r2SCAN+rVV10 run on Pt2Si2SO5 (space group Cm) (remark: doubtful: the cell and its end members may not have kept one structure) finished: mixing energy relative to PtSiS3 and PtSiO3 in the C2/m structure = 152.8 meV/atom